| Formula | Case | Theory | Remark | Segregation energy at the preferred site with respect to the substitutional position in bulk Cu (negative = exothermic) [eV] |
|---|---|---|---|---|
| Ta at the fcc Cu Σ5 (310)[001] symmetric tilt GB | 0.81 nm² per solute atom | RPBE | the same calculation in r2SCAN missed its lab check | -0.82 |